CrHf$_2$B$_2$ in P4/mbm
functional: r2SCAN meta-GGA
electrons per atom (filled shells, Hf 5d): 3.0
band centre from the Fermi level (filled shells, Hf 5d): -2.81 eV
electrons per atom (filled shells, Cr 3d): 5.0
band centre from the Fermi level (filled shells, Cr 3d): -2.04 eV
electrons per atom (filled shells, B 2p): 2.6
band centre from the Fermi level (filled shells, B 2p): -3.09 eV